Compound, Space group, System, Theory, Result
ZnSrB2O5, "C2, No. 5", -, r2SCAN, lowest optical-branch frequency at the BZ center (negative for an imaginary mode) 104.9 cm-1; mean electronic dielectric constant ε∞ 2.878; zero-frequency electronic refractive index (directional average) 1.696
Ga3AlN3Sb, "Cm, No. 8", -, r2SCAN, lowest optical-branch frequency at the BZ center (negative for an imaginary mode) 68.24 cm-1
AlIn3Sb2As2, "C2, No. 5", -, SevenNet-l3i5 (machine-learned potential), lowest optical-branch frequency at the BZ center (negative for an imaginary mode) 47.22 cm-1
CaBiO3, R3, at 15 GPa, r2SCAN, lowest optical-branch frequency at the BZ center (negative for an imaginary mode) 120.3 cm-1; mean electronic dielectric constant ε∞ 4.773; zero-frequency electronic refractive index (directional average) 2.185; birefringence (ne − no) -0.021